Calculated properties

r²SCAN predicts that Cr on Ga's site in alpha-Ga2O3 (R-3c) (neutral, 3 unpaired electrons) has a distance between Cr and its 3 nearest O neighbours of 1.97 angstrom, a Cr–O bond-stretching force constant (3 nearest O neighbours) of 6.3 eV/Å², an interatomic distance r between Cr and its 4th–6th closest O atoms of 2.02 angstrom and a radial spring constant between chromium and the 4th to 6th closest oxygen atoms of 4.7 eV/Å².